Calculated properties

At the r²SCAN+rVV10 level, a Cl atom (in Cl3Hf; bonded to Hf) of the adsorbed product of the step HfCl4 → HfCl3* + Cl* on clean β-Ga2O3(010) surface (coverage 0.73 per nm²) (remark: the surface is metastable, as it has a lower form; the product may have lower forms) shows a length of the Cl–Hf bond of 2.31 Å and a perpendicular height above the outermost heavy atom of the adsorbate-free substrate of 3.5 Å.
According to r²SCAN+rVV10, a Cl atom (in Cl3Hf; bonded to Hf, and to In of the surface) of the adsorbed product of the step HfCl4 → HfCl3* + Cl* on bare (111) slab of bixbyite-phase In2O3 (coverage 0.56 per nm²) (remark: the product may have lower forms) has a length of the Cl–Hf bond of 2.64 Å, a Cl–In bond length to the surface of 2.63 Å and a perpendicular height above the outermost heavy atom of the adsorbate-free substrate of 1.5 Å.
At the r²SCAN+rVV10 level, a Cl atom (in Cl3Hf; bonded to Hf; one of 3 alike) of the adsorbed product of the step O-H* + HfCl4 → O-HfCl3* + HCl on Si(100)-(2×1) with one OH and one H coadsorbed on each dimer in a non-alternating arrangement along the row (coverage 0.85 per nm²) (remark: the product may have lower forms) shows a length of the Cl–Hf bond of 2.36 Å and a perpendicular height above the outermost heavy atom of the adsorbate-free substrate of 2.6 Å.
According to r²SCAN+rVV10, a Cl atom (in Cl3Hf; bonded to Hf, and to 2 La of the surface) of the adsorbed product of the step HfCl4 → HfCl3* + Cl* on bare (0001)-oriented slab of hexagonal La2O3 (coverage 0.83 per nm²) (remark: the product may have lower forms) has a length of the Cl–Hf bond of 2.63 Å, a minimum adsorbate–substrate bond length d(Cl–La) of 3.06 Å, a d_max(Cl–La_surf) of 3.36 Å and a perpendicular height above the outermost heavy atom of the adsorbate-free substrate of 1.8 Å.